Simulation summary

## Ta3V3B4 [No. 10], neutral B vacancy (Vac_B) (site 1 of 2), relative to the pure elements, supercell of 30 atoms
PBEsol results
formation energy: 3.09 eV

## Li2Se [No. 71], neutral interstitial F atom (F_i), (110) biaxial strain ε = +0.5%, 24-atom cell, Li-rich limit
LDA results
remark: doubtful: it includes the strain energy of another functional's geometry
formation energy: -2.14 eV

## Ga2AlSbAs2(010) [No. 44], film thickness 18.8 Å
PBE+D3(BJ) results
ionization potential: 4.70 eV

## Th4Al7Zn [No. 35], pair in the close arrangement
PET-OMat-S (machine-learned potential) results
interaction energy of the pair (negative for attraction): 0.022 eV

## Mg3As2 [No. 12]
r2SCAN results
calculated band gap: 1.40 eV
measured: Mg3As2 (cubic, Ia-3): band gap = 2.6 eV

## Si2CGe [P3m1], (11-20) surface, 3.4 Å film
PBEsol results
ionization potential: 4.90 eV

## ThCr2Si2-type LaPd2As2
PBE results
lattice constant a: 4.352 Å
lattice constant c: 10.51 Å

## NbW3Te3SSe4, sheet
r2SCAN results
remark: doubtful
work function: 5.08 eV

## HfTiSi2(010) [No. 11], film thickness 7.4 Å
PET-OMAD-S (machine-learned potential) results
surface energy: 2.07 J/m²

## AgSb [No. 123]
r2SCAN results
bulk modulus: 72 GPa

## Ta2WMo2 [No. 69]
PET-OMAD-S (machine-learned potential) results
volume: 16.3 Å³ per atom

## Au(001) [No. 225], film thickness 10.2 Å
EAM (force field) results
surface energy: 0.91 J/m²
measured: Au (Fm-3m): mean surface energy = 1.35 J/m² (solid-vapor interface)

## InGaAlAs3 [No. 156], neutral In antisite on the Ga site (In_Ga), 24-atom supercell
PBE results
mean outward shift of the defect site's first shell of neighbours: 0.119 Å
largest shift of a host atom: 0.145 Å

## TiAlGa2O6 [No. 146]
PBE results
remark: doubtful
density of states within about 0.4 eV of the Fermi level: 0.331 states/eV per atom
spin polarisation near the Fermi level: 95.38 %

## ZrTiH4 [No. 12], neutral interstitial C atom (C_i), relative to the pure elements, supercell of 24 atoms
LAK results
remark: doubtful: it includes the strain energy of another functional's geometry
formation energy: 1.97 eV

## Ca3AsCl3 [No. 221], O replacing Cl (O_Cl), site fraction 1/12
LDA results
remark: doubtful
substitution energy: 1.04 eV

## CdMg3Zn2O6 [No. 1]
MACE-MPA-0 (machine-learned potential) results
volume: 12.9 Å³ per atom

## GaAlP2 [No. 6], Zn replacing Al (Zn_Al) (site 3 of 4), dopant: Zn, 12.5%
PBEsol results
lattice constant a: 7.666 Å
lattice constant b: 3.849 Å
lattice constant c: 10.96 Å
mean distance from the doped site to its 4 nearest neighbours: 2.345 Å
change in volume per atom: -0.369 %

## Mg5In(10-10) [No. 189], film thickness 14.4 Å
revPBE results
remark: doubtful
density of states within about 0.2 eV of the Fermi level: 0.477 states/eV per atom

## Ge2Sb4SeTe7 [Cm], sheet, 1 layer
HSE06@PBE results
calculated band gap: 0.57 eV

## hexagonal CdSe(10-10), film thickness 7.6 Å
WC results
electron affinity: 4.44 eV
measured: CdSe (P63mc): electron affinity = 4.95 eV (approximate value)

## SiNb2N3(10-10) [No. 164], film thickness 9.9 Å
PBE results
calculated band gap: 0.00 eV

## Sr2CaMgF8 [No. 139]
SevenNet-0 (machine-learned potential) results
highest zone-centre vibration of the computed cell: 382.5 cm⁻¹

## Sc2OSeTe(11-20) [No. 160], film thickness 5.5 Å
PBE results
electron affinity: 3.69 eV